Within HSE12s, Mn2ZnGaGe2 (Cmcm) (remark: doubtful) is found to have an excess enthalpy over a mechanical mixture of I4/mmm MnGaGe and I4/mmm MnZnGe of -16.64 meV atom⁻¹.